Computed values

| compound | system | theory | remark | BE(O 1s) relative to E_vac of the surface prior to adsorption (single-line experimental calibration) [eV] | O 1s binding energy shift relative to the substrate peak [eV] |
|---|---|---|---|---|---|
| Al2O3 (amorphous, 7.2 surface OH per nm²) | O atom (bonded to 2 H, and to Al of the surface; donating an H bond to O) of intact adsorbed H2O, surface coverage 0.90 nm⁻² | PBEsol ΔSCF on r2SCAN+rVV10 geometries | one small patch, and a learned potential made the glass; the surface is metastable, as it has a lower form | 538.08 | 2.04 |
| α-cristobalite SiO2(101) surface with 4.9 single silanol groups per nm² | O atom (in C4H10AlO4; bonded to C and Al; accepting an H bond from O) of the adsorbed product of the step O-AlMe(OiPr)* + O3 → O-AlMe(OCMe2-OOOH)* (earlier: AlMe2(OiPr) monomer binds at O-H and loses Me as CH4), surface coverage 0.61 nm⁻² | HSE06 ΔSCF on r2SCAN+rVV10 geometries | its lab check passed, but had no case like this; the product may have lower forms | 537.00 | -0.95 |
| hydroxylated monoclinic HfO2(-111), with 2.3 terminal OH and 2.3 bridging OH per nm² | O atom (bonded to C; accepting an H bond from O; one of 2 alike) of intact adsorbed Mo(CO)6, coverage 0.76 per nm² | PBEsol ΔSCF on r2SCAN+rVV10 geometries | its lab check passed, but had no case like this; a bond of the surface opens | 538.33 | 2.98 |